compound  case  method  remark  result
InGaZnO₄ (amorphous, low density, 5.24 g/cm³)  In atom (bonded to 5 O; 3.31 Å from the defect) at an O vacancy holding one H (charge +1; as H on metal; the missing O was bonded to 2 In and 2 Zn; nearest metals In at 2.2 Å, Zn at 2.3 Å, Zn at 3.2 Å, In at 3.3 Å and Ga at 3.5 Å)  HSE06 on r²SCAN geometries  such values missed their lab check, which had only other elements; a learned potential made the glass; includes a lasting rearrangement of the glass  ¹¹⁵In NMR quadrupolar coupling parameter C_Q -335 MHz
amorphous indium-gallium oxide (3:1 In:Ga)  In atom (bonded to 5 O; 3.76 Å from the defect) at an O vacancy holding one H (charge -1; as H on metal; the missing O was bonded to 3 In and 1 Ga; nearest metals In at 2.0 Å, Ga at 2.1 Å, In at 2.5 Å, In at 3.3 Å and In at 3.6 Å)  LAK on r²SCAN geometries  such values missed their lab check, which had only other elements; a learned potential made the glass; it may ionize in a larger cell; metals trap two of the electrons, and in HSE06 such forms are almost never as stable as charge +1; includes a lasting rearrangement of the glass  ¹¹⁵In NMR quadrupolar coupling parameter C_Q 282 MHz
a-InGaZnO (In:Ga:Zn = 3:1:1)  In atom (bonded to 6 O; 3.62 Å from the defect) at an O vacancy holding two H (charge +2; as one H on metal and a hydroxyl; the missing O was bonded to 3 In and 1 Ga; nearest metals Ga at 1.7 Å, In at 2.3 Å, In at 2.6 Å, In at 2.9 Å and In at 3.3 Å)  HSE06 on r²SCAN geometries  such values missed their lab check, which had only other elements; a learned potential made the glass  ¹¹⁵In NMR quadrupolar coupling parameter C_Q -153 MHz
amorphous indium-zinc oxide (5:1 In:Zn)  In atom (with a share of the trapped electrons; neighbours O at 2.04, 2.06, 2.08 and 2.13 Å; nearest metal In at 3.02 Å; 2.73 Å from the defect) at an O vacancy (charge 0; the missing O was bonded to 3 In and 1 Zn; nearest metals In at 1.8 Å, Zn at 2.4 Å, In at 2.6 Å, In at 2.7 Å and In at 3.0 Å)  r2SCAN  such values missed their lab check, which had only other elements; a learned potential made the glass; it may ionize in a larger cell; the sign means little, as η is near 1  ¹¹⁵In NMR quadrupolar coupling parameter C_Q 342 MHz; EFG tensor asymmetry 0.88
a-InGaZnO (In:Ga:Zn = 3:1:2)  In atom (bonded to 5 O; to 6 O without the defect; 2.45 Å from the defect) at an O vacancy (charge +2; the missing O was bonded to 3 In and 1 Ga; nearest metals Ga at 2.2 Å, In at 2.3 Å, In at 2.4 Å, In at 2.5 Å and Zn at 3.2 Å)  HSE06 on r²SCAN geometries  such values missed their lab check, which had only other elements; a learned potential made the glass  ¹¹⁵In NMR quadrupolar coupling parameter C_Q 169 MHz
amorphous indium-zinc oxide (2:1 In:Zn)  In atom (bonded to 6 O; 3.68 Å from the defect) at an O vacancy holding one H (charge -1; as H on metal; the missing O was bonded to 3 In and 1 Zn; nearest metals Zn at 1.8 Å, In at 1.8 Å, In at 2.2 Å, Zn at 2.9 Å and In at 3.2 Å)  LAK on r²SCAN geometries  such values missed their lab check, which had only other elements; a learned potential made the glass; it may ionize in a larger cell; metals trap two of the electrons, and in HSE06 such forms are almost never as stable as charge +1  ¹¹⁵In NMR quadrupolar coupling parameter C_Q 211 MHz
amorphous form of In₂O₃  In atom (bonded to 5 O at 2.01 to 2.38 Å), pristine, quenched model 4  r2SCAN  such values missed their lab check, which had only other elements; a learned potential made the glass  ¹¹⁵In NMR quadrupolar coupling parameter C_Q -258 MHz; EFG tensor asymmetry 0.47
amorphous In-Ga-Zn oxide (In:Ga:Zn = 2:1:1)  In atom (bonded to 5 O at 2.02 to 2.40 Å), defect-free, quenched sample 7  HSE06 on r²SCAN geometries  such values missed their lab check, which had only other elements; a learned potential made the glass  ¹¹⁵In NMR quadrupolar coupling parameter C_Q -366 MHz
a-InGaZnO (In:Ga:Zn = 4:1:1)  In atom (bonded to 6 O at 2.07 to 2.35 Å), pristine, quenched model 4  LAK on r²SCAN geometries  such values missed their lab check, which had only other elements; a learned potential made the glass; the sign means little, as η is near 1  ¹¹⁵In NMR quadrupolar coupling parameter C_Q 236 MHz
amorphous In-Ga-Zn oxide (In:Ga:Zn = 4:2:3)  In atom (bonded to 5 O; 3.03 Å from the defect) at an O vacancy (charge +2; the missing O was bonded to 2 In, 1 Ga and 1 Zn; nearest metals Ga at 2.1 Å, In at 2.4 Å, In at 2.5 Å, Zn at 2.7 Å and In at 3.0 Å)  r2SCAN  such values missed their lab check, which had only other elements; a learned potential made the glass  ¹¹⁵In NMR quadrupolar coupling parameter C_Q -288 MHz; EFG tensor asymmetry 0.24
amorphous indium-gallium oxide (1:5 In:Ga)  In atom (with a share of the trapped electrons; neighbours O at 2.18, 2.18, 2.45 and 2.53 Å; nearest metal Ga at 2.67 Å; 3.57 Å from the defect) at interstitial H (charge -1; as a hydroxyl; nearest metals Ga at 2.5 Å, Ga at 2.5 Å, Ga at 2.7 Å, Ga at 3.0 Å and Ga at 3.1 Å)  LAK on r²SCAN geometries  such values missed their lab check, which had only other elements; a learned potential made the glass; metals trap two of the electrons, and in HSE06 such forms are almost never as stable as charge +1; includes a lasting rearrangement of the glass; the sign means little, as η is near 1  ¹¹⁵In NMR quadrupolar coupling parameter C_Q -324 MHz; EFG tensor asymmetry 0.87
a-InGaZnO (In:Ga:Zn = 10:1:1)  In atom (bonded to 5 O; 3.42 Å from the defect) at interstitial H (charge +1; as a hydroxyl; nearest metals Ga at 2.4 Å, In at 2.6 Å, In at 2.9 Å, In at 3.1 Å and In at 3.3 Å)  LAK on r²SCAN geometries  such values missed their lab check, which had only other elements; a learned potential made the glass; includes a lasting rearrangement of the glass  ¹¹⁵In NMR quadrupolar coupling parameter C_Q 292 MHz
amorphous indium-zinc oxide (1:1 In:Zn)  In atom (bonded to 6 O at 2.12 to 2.55 Å), pristine, quenched model 4  r²SCAN with semicore states  such values missed their lab check, which had only other elements; a learned potential made the glass  ¹¹⁵In NMR quadrupolar coupling parameter C_Q -179 MHz
a-InGaZnO (In:Ga:Zn = 5:1:3)  In atom (bonded to 6 O; 3.72 Å from the defect) at an O vacancy (charge 0; the missing O was bonded to 2 In, 1 Ga and 1 Zn; nearest metals In at 1.6 Å, In at 2.0 Å, Zn at 2.5 Å, Ga at 2.8 Å and Zn at 3.6 Å)  HSE06 on r²SCAN geometries  such values missed their lab check, which had only other elements; a learned potential made the glass  ¹¹⁵In NMR quadrupolar coupling parameter C_Q 195 MHz